Computed values

Q: What does detailed balance with unit sticking on RPBE//rev-vdW-DF2 give for CH3NH2 on Mo(110) (remark: the same calculation in rev-vdW-DF2 missed its lab check on binding energies)?
A: The log10 of the desorption rate constant in s⁻¹ at 200 °C is 10.3, the log10 of the desorption rate constant in s⁻¹ at 300 °C is 11.3 and the log10 of the desorption rate constant in s⁻¹ at 400 °C is 11.9.

Task: estimate the ωB97X-D3(BJ) result for gaseous Sn(hmds)2 (name: bis(bis(trimethylsilyl)amido)tin).
Answer: distance from central Sn to ligand N 2.068 Å and θ(N–Sn–N) 103 deg

Task: estimate the HSE06 on r2SCAN+rVV10 geometries result for P42/nmc tetragonal HfO2, Nd on 6.25% of cation sites, compensating O vacancies on 1.56% of O sites (zero stress, one Hf30Nd2O63 special quasirandom structure (SQS)) (remark: not checked against measurements; the tetragonal cell is distorted, and is tetragonal only on average; 4f levels left out).
Answer: HOMO offset relative to the polar orthorhombic Pca2_1 phase, with levels aligned at the anions -0.02 eV and CBM position referenced to the CBM of the polar Pca21 phase, using anion alignment 0.93 eV

Q: What does HSE06 hybrid DFT give for RbHg2 (Imma) (r2SCAN-relaxed structure, a < b < c)?
A: The product of bulk resistivity and electron mean free path for current along a, with constant mean free path is 19.4 ×10⁻¹⁶ Ω m², the product of bulk resistivity and electron mean free path for current along b, with constant mean free path is 19.9 ×10⁻¹⁶ Ω m², the product of bulk resistivity and electron mean free path for current along c, with constant mean free path is 27.9 ×10⁻¹⁶ Ω m² and the ρ×λ figure of merit (constant mean free path, from the isotropic average of the conductivity tensor) is 21.8 ×10⁻¹⁶ Ω m².